First-principles data

1. Pd4PtBi2 (#12): DFT (r2SCAN) 4d-projected electron count per Pd site in the occupied bands 9.4, centroid of the occupied Pd 4d PDOS (EF = 0) -2.68 eV, 5d-projected electron count per Pt site in the occupied bands 9.1, centroid of the occupied Pt 5d PDOS (EF = 0) -3.10 eV, 6s-projected electron count per Bi site in the occupied bands 1.8, centroid of the occupied Bi 6s PDOS (EF = 0) -11.25 eV